Computed values

(Ba, Nb) co-doped monoclinic HfO2 (P21/c) with 6.25% Ba and 12.5% Nb on the cation sites, 0 GPa, Hf26Nb4Ba2O64 quasirandom supercell, single configuration by DFT-HSE06 (remark: not checked against measurements) -> mean electronic dielectric constant 4.37
Pca2₁ Hf0.75Zr0.25O2 with 6.25% Mg on cation sites, compensated by vacancies on 3.12% of O sites, 0 GPa, Hf23Zr7Mg2O62 quasirandom supercell, single configuration by DFT-HSE06 (remark: not checked against measurements) -> mean electronic dielectric constant 4.35
polar orthorhombic (Pca21) Hf0.5Zr0.5O2 with Ca on 3.12% of the cation sites and Ta on 6.25% of the cation sites, 0 GPa, Zr15Hf14Ta2CaO64 quasirandom supercell, single configuration by DFT-HSE06 (remark: not checked against measurements) -> mean electronic dielectric constant 4.57